Computed values

[r²SCAN] Tm2CdS4 [Fd-3m]: zz component of the Cd electric-field-gradient tensor in its principal axis system = 0.00 ×10²¹ V/m², zz component of the S electric-field-gradient tensor in its principal axis system = 5.60 ×10²¹ V/m², (Vxx − Vyy)/Vzz at the S site = 0.00, absolute value of eQV_zz/h at the sulfur nucleus = 9.40 MHz, highest ν_NQR(S) = 4.70 MHz
[r²SCAN] TmPdAl [Pnma]: number of 5d electrons per thulium atom in filled states = 2.0, occupied Tm 5d band centre relative to EF = -2.65 eV, number of 4d electrons per palladium atom in filled states = 9.2, occupied Pd 4d band centre relative to EF = -4.03 eV, number of 3p electrons per aluminum atom in filled states = 2.3, occupied Al 3p band centre relative to EF = -2.88 eV
[r²SCAN] AlHf₂Pd₂Sb [No. 122]: elastic modulus c11 = 202 GPa, elastic modulus c12 = 103 GPa, elastic modulus c13 = 100 GPa, elastic modulus c33 = 198 GPa, elastic modulus c44 = 74.4 GPa, elastic modulus c66 = 73.4 GPa
[r2SCAN+rVV10] C₄H₁₂Cl₂CoN₂₀ [No. 104]: energy separation to the next valence band of the same spin = 0.00 eV